{"formula": "Si(001) 2×1 surface, H-terminated away from the reaction site, with one Ge atom in the nearest top-layer site of the same kind not bonded to the reaction site", "case": "reaction Si2H6(g) → SiH3* + SiH3* (dissociative adsorption) at the two atoms of one dimer (bare Si and bare Si), 2.36 nm² surface cell", "xc": "transition-state theory on HSE06-D3(BJ)//r2SCAN+rVV10", "remark": "r2SCAN+rVV10 missed its lab check on barriers", "log10 of the surface reaction rate constant in s⁻¹, starting from the adsorbed state, at 800 °C": 10.4, "log10 of the surface reaction rate constant in s⁻¹, starting from the adsorbed state, at 1000 °C": 10.6}
{"formula": "clean Si(001)-(2×1) apart from the reaction site", "case": "reaction SiH2Cl* → SiH2* + Cl* (decomposition of an adsorbed fragment; the group's Cl moves to a surface Si atom that is two bonds from its site, and its Si atom bonds to a surface Si atom that is bonded to its site) at neighbouring atoms of two dimers in one row (Si-SiH2Cl and Si-Cl), 2.36 nm² surface cell", "xc": "transition-state theory on r2SCAN+rVV10", "remark": "this method missed its lab check on barriers; a spin crossing wasn't calculated; its electronic state is in doubt", "log₁₀ of the first-order rate constant for barrier crossing at 400 °C, in s⁻¹": 7.9, "log₁₀ of the first-order rate constant for barrier crossing at 600 °C, in s⁻¹": 8.8, "log₁₀ of the first-order rate constant for barrier crossing at 800 °C, in s⁻¹": 9.4, "log₁₀ of the first-order rate constant for barrier crossing at 1000 °C, in s⁻¹": 9.8}
{"formula": "otherwise H-covered Ge(001)-2×1 at ε∥ = −3.0%", "case": "reaction Cl* + H* → HCl(g) (recombinative desorption) at the two atoms of one dimer (Ge-Cl and Ge-H), 2.41 nm² surface cell", "xc": "transition-state theory on RPBE//r2SCAN+rVV10", "remark": "r2SCAN+rVV10 missed its lab check on barriers; the products lie above the transition state", "log₁₀ of the first-order rate constant for barrier crossing at 300 °C, in s⁻¹": 0.4, "log₁₀ of the first-order rate constant for barrier crossing at 400 °C, in s⁻¹": 2.3, "log₁₀ of the first-order rate constant for barrier crossing at 500 °C, in s⁻¹": 3.7}
{"formula": "amorphous SiO2 surface with an OH density of 4.1 nm⁻²", "case": "etch step (*O)SiF3 + HF(g) + H2O(g) → *OH + H2O(g) + SiF4(g) (HF breaking the last Si-O back bond, with H2O as the proton's relay; once the site has reacted with 2 HF), reactant-state bonds at one Si centre: r(Si–F) = 1.57/1.57/1.57 Å, r(Si–O) = 1.59 Å, cell area = 1.45 nm²", "xc": "transition-state theory on ωB97M-V//r2SCAN+rVV10 with a CCSD(T) cluster correction", "remark": "r2SCAN+rVV10 missed its lab check on barriers; one patch of a glass that a learned potential made; one site of one small amorphous model; the products lie above the transition state; the surface is metastable, as it has a lower form", "log10 of the surface reaction rate constant in s⁻¹ at 25 °C, from the adsorbed state": 3.2, "log10 of the surface reaction rate constant in s⁻¹ at 250 °C, from the adsorbed state": 7.4, "log10 of the surface reaction rate constant in s⁻¹ at 600 °C, from the adsorbed state": 9.6}
{"formula": "otherwise clean Si(001)-2×1, with one C atom just under the site", "case": "reaction BH2* → BH* + H* (decomposition of an adsorbed fragment; the group's H moves to a surface Si atom that is three or more bonds from its site, and its B atom bonds to a surface Si atom that is two bonds from its site) at the two atoms of one dimer (Si-BH2 and Si-H), 2.36 nm² cell", "xc": "transition-state theory on RPBE//r2SCAN+rVV10", "remark": "r2SCAN+rVV10 missed its lab check on barriers; the surface rearranged as it relaxed", "log₁₀ of the first-order rate constant for barrier crossing at 400 °C, in s⁻¹": 6.6, "log₁₀ of the first-order rate constant for barrier crossing at 600 °C, in s⁻¹": 8.0, "log₁₀ of the first-order rate constant for barrier crossing at 800 °C, in s⁻¹": 8.9, "log₁₀ of the first-order rate constant for barrier crossing at 1000 °C, in s⁻¹": 9.5}
{"formula": "clean Rh(111)", "case": "reaction OH* → O* + H* (ligand's decomposition on a metal; following H2O → OH* + H), 0.99 nm² surface cell", "xc": "transition-state theory on RPBE//r2SCAN+rVV10", "remark": "its electronic state is in doubt; r2SCAN+rVV10's magnetism here may be an artefact", "log₁₀ of the first-order rate constant for barrier crossing at 100 °C, in s⁻¹": 1.9, "log₁₀ of the first-order rate constant for barrier crossing at 200 °C, in s⁻¹": 4.3, "log₁₀ of the first-order rate constant for barrier crossing at 300 °C, in s⁻¹": 5.9, "log₁₀ of the first-order rate constant for barrier crossing at 400 °C, in s⁻¹": 7.0}
{"formula": "unterminated amorphous InGaZnO4", "case": "reaction MoO2Cl2 → MoO2Cl* + Cl* (dissociative adsorption), 1.16 nm² supercell", "xc": "transition-state theory on rev-vdW-DF2//r2SCAN+rVV10", "remark": "r2SCAN+rVV10 missed its lab check on barriers; one patch of a glass that a learned potential made", "base-10 logarithm of the forward reaction rate constant (s⁻¹) from the adsorbed complex at 100 °C": 3.6, "base-10 logarithm of the forward reaction rate constant (s⁻¹) from the adsorbed complex at 200 °C": 5.6, "base-10 logarithm of the forward reaction rate constant (s⁻¹) from the adsorbed complex at 300 °C": 7.0, "base-10 logarithm of the forward reaction rate constant (s⁻¹) from the adsorbed complex at 400 °C": 7.9}
{"formula": "Cl-covered Al(111) (5.4 Cl atoms per nm² on the terrace)", "case": "etch step *AlCl2 + *Cl → AlCl3(g) (the Al is an adatom, and takes Cl from the terrace), 1.10 nm² surface cell", "xc": "transition-state theory on RPBE//r2SCAN+rVV10", "remark": "not checked against measurements; the products lie above the transition state", "log10 of the barrier-crossing rate constant in s⁻¹ at 25 °C": 10.2, "log10 of the barrier-crossing rate constant in s⁻¹ at 250 °C": 11.1, "log10 of the barrier-crossing rate constant in s⁻¹ at 600 °C": 11.6}